First-principles data

With HSE06 hybrid DFT, we obtain for tetragonal LuLi5F8 in I-4m2 a crystallographic density Dx of 4.349 g/cc, an average nearest-neighbor distance of 1.942 Å, a unit-cell parameter a of 6.589 Å, a c-axis lattice parameter of 6.361 Å and an average Lu-site bond length (8 nearest neighbors) of 2.251 Å.
With DFT (PBEsol), we obtain for orthorhombic Li2CdGeSe2Te2 in Fmm2 (-1% biaxial strain parallel to (010)) a strain energy of 0.959 meV/atom and a mean in-plane stress σ∥ (positive = tensile) of -0.573 GPa.